Computed values

rev-vdW-DF2 on r2SCAN+rVV10 geometries predicts that the reaction Si-N + HCl → Si-Cl + H-N of one molecule with one Si-N bond in Hf2Si2O5N2 glass (at one 1.75 Å bond picked for a low transition state, with the attacked Si bonded to 2 O and 2 N, and the leaving N to 3 Si at angles of 110° and 120° to the bond) (remark: not checked against measurements; a learned potential made the glass; other bonds change too; the search is unsure in glasses with a metal) has an energy of the pre-reaction complex relative to the gas-phase molecule and the bare glass of 1.02 eV.
LAK on r2SCAN geometries predicts that a Ga atom (bonded to 5 O; 3.68 Å from the defect) at interstitial H (charge +1; as a hydroxyl; nearest metals Ga at 2.4 Å, Ga at 2.5 Å, Zn at 2.8 Å, In at 3.4 Å and Zn at 3.5 Å) in amorphous multicomponent oxide with In, Ga and Zn cations in a mole ratio of 1:3:6 (remark: such values missed their lab check; a learned potential made the glass) has a ⁷¹Ga quadrupole coupling constant (C_Q) of 26.9 MHz.